{"compound": "InGaZnO4 in the amorphous state", "system": "In atom (bonded to 5 O; to 6 O without the defect; 2.52 Å from the defect) at an O vacancy holding one H (charge +1; as H on metal; the missing O was bonded to 1 In, 1 Ga and 1 Zn; nearest metals Ga at 2.0 Å, Zn at 2.0 Å, In at 2.5 Å, Zn at 3.2 Å and In at 3.4 Å)", "method": "DFT-r2SCAN", "remark": "not checked against measurements; a learned potential made the glass; without the cell's charged background, about 0.2 eV higher per unit of positive charge; with the core hole its sign may differ", "initial-state In 1s core-level binding energy shift relative to the In average in the defect-free film [eV]": 0.20, "initial-state ΔBE(In 1s) vs. the same atom without the defect [eV]": 0.55}
{"compound": "amorphous In2O3", "system": "In atom (bonded to 6 O; 3.61 Å from the defect) at interstitial H (charge -1; as H on metal; nearest metals In at 1.8 Å, In at 2.2 Å, In at 2.8 Å, In at 3.4 Å and In at 3.5 Å)", "method": "DFT-r2SCAN", "remark": "not checked against measurements; a learned potential made the glass; usually not the lowest form at this charge; without the cell's charged background, about 0.2 eV higher per unit of positive charge; with the core hole its sign may differ", "initial-state In 1s core-level binding energy shift relative to the In average in the defect-free film [eV]": -0.36, "initial-state ΔBE(In 1s) vs. the same atom without the defect [eV]": -0.17}
{"compound": "In-Ga-Zn oxide (amorphous, 10:1:1 metal atomic ratio)", "system": "In atom (bonded to 6 O; 2.59 Å from the defect) at an O vacancy holding one H (charge +1; as H on metal; the missing O was bonded to 4 In; nearest metals In at 2.1 Å, In at 2.2 Å, In at 2.3 Å, In at 2.6 Å and In at 3.5 Å)", "method": "DFT-r2SCAN", "remark": "not checked against measurements; a learned potential made the glass; without the cell's charged background, about 0.2 eV higher per unit of positive charge; with the core hole its sign may differ", "initial-state In 1s core-level binding energy shift relative to the In average in the defect-free film [eV]": -0.18, "initial-state ΔBE(In 1s) vs. the same atom without the defect [eV]": -0.17}
{"compound": "In-Ga-Zn oxide (amorphous, 3:1:1 metal atomic ratio)", "system": "In atom (bonded to 4 O; 3.79 Å from the defect) at interstitial H (charge -1; as a hydroxyl; nearest metals In at 2.6 Å, In at 2.6 Å, In at 3.2 Å, Ga at 3.3 Å and Zn at 3.7 Å)", "method": "DFT-r2SCAN", "remark": "not checked against measurements; a learned potential made the glass; metals trap two of the electrons, and in HSE06 such forms are almost never as stable as charge +1; without the cell's charged background, about 0.2 eV higher per unit of positive charge; with the core hole its sign may differ", "initial-state In 1s core-level binding energy shift relative to the In average in the defect-free film [eV]": -0.12, "initial-state ΔBE(In 1s) vs. the same atom without the defect [eV]": 0.01}